Al(CH2CHCH2)(CH3)2* dissociation into Al(CH2CHCH2)(CH3)* and CH3* on the Al/Co-terminated CoAl(110) surface / harmonic transition-state theory on optB88-vdW//rev-vdW-DF2 (remark: the same calculation in rev-vdW-DF2 missed its lab check on barriers; the path may not begin at the reactant's pose) / base-10 logarithm of the per-site reverse rate constant in s⁻¹ at 300 °C and unit coverages: 6.1 / log10 of the reactive sticking coefficient at 300 °C: 0.0
surface reaction NbI5(ads) + SiI3(ads) → NbI4(ads) + SiI4(ads) on Si-terminated NbSi2(10-12) / harmonic transition-state theory on optB88-vdW//rev-vdW-DF2 (remark: the same calculation in rev-vdW-DF2 missed its lab check on barriers; the surface itself rearranges; close to its periodic image, so may depend on the cell's size; further bonds break past the saddle) / base-10 logarithm of the per-site reverse rate constant in s⁻¹ at 300 °C and unit coverages: 10.0
cleavage of a bond to H in SiH3N(C(CH3)(NCH3))(CH3)* forming SiH2N(C(CH3)(NCH3))(CH3)* and H* on iridium (111) / harmonic transition-state theory on RPBE//rev-vdW-DF2 (remark: it probably has a faster way to split; no saddle, as the path falls straight to the products; a reactant or product has no intact minimum; further bonds break past the saddle) / base-10 logarithm of the per-site reverse rate constant in s⁻¹ at 300 °C and unit coverages: 13.1
MoSi2(10-11) surface reaction MoOI* → MoO* + I* (hexagonal crystal structure, Si-terminated slab) / harmonic transition-state theory on rev-vdW-DF2 (remark: this method missed its lab check on barriers; the surface itself rearranges) / base-10 logarithm of the per-site reverse rate constant in s⁻¹ at 300 °C and unit coverages: 7.9
surface reaction Co(PF3)4_ads → Co(PF3)3_ads + PF3_ads on CoSi2(111), Si termination / harmonic transition-state theory on RPBE//rev-vdW-DF2 (remark: the saddle is mainly another motion than the bond's breaking) / base-10 logarithm of the per-site reverse rate constant in s⁻¹ at 300 °C and unit coverages: -9.4
O* + HCl* → Cl* + OH* on Rh(211) / harmonic transition-state theory on r2SCAN+rVV10//rev-vdW-DF2 (remark: the same calculation in rev-vdW-DF2 missed its lab check on barriers; the slab's lower magnetic state isn't used; a reactant or product has no intact minimum) / base-10 logarithm of the per-site reverse rate constant in s⁻¹ at 300 °C and unit coverages: -4.3
the reaction MoI2* → MoI* + I* on Mo/N-terminated β-Mo2N(001) / harmonic transition-state theory on r2SCAN+rVV10//rev-vdW-DF2 (remark: the same calculation in rev-vdW-DF2 missed its lab check on barriers) / base-10 logarithm of the per-site reverse rate constant in s⁻¹ at 300 °C and unit coverages: 10.7
surface reaction Al(C2H5)2(ads) + TaI5(ads) → Al(C2H5)2I(ads) + TaI4(ads) on Al-terminated Al3Ta(110) / harmonic transition-state theory on rev-vdW-DF2 (remark: this method missed its lab check on barriers; further bonds break past the saddle) / base-10 logarithm of the per-site reverse rate constant in s⁻¹ at 300 °C and unit coverages: -0.8